First-principles data

According to transition-state theory on r2SCAN+rVV10 (no better than guessing on published processes), the initial uptake of Mo(CO)6 after the inhibitor butanal (100 Pa; a layer with a one-molecule gap in each cell wherever it stays) on pristine Mo(110) compared to a-SiO2 with a surface OH density of 4.1 per nm² (precursor at 10 Pa) (remark: this method missed its lab check on sticking probabilities; first steps on ideal surfaces, not a film's selectivity; one patch of a glass that a learned potential made; the slab has a lower form; this approach missed its lab check on selectivity) has a log10 of the uptake rate on Mo(110) over that on SiO2 (150 °C) of -12.4, a log10 of the uptake rate on Mo(110) over that on SiO2 (250 °C) of -10.7 and a log10 of the uptake rate on Mo(110) over that on SiO2 (350 °C) of -9.4.